| compound | case | method | remark | log10 of the lowest-barrier hop rate per second, two H on metals → one H on metal + hydroxyl, charge 0, 100 °C | log10 of the lowest-barrier hop rate per second, two H on metals → one H on metal + hydroxyl, charge 0, 250 °C |
|---|---|---|---|---|---|
| O vacancy binding two H atoms in a-InGaZnO₄ | mean over sites | r²SCAN + transition-state theory | a learned potential made the glass; not checked against measurements | -1.8 | 2.5 |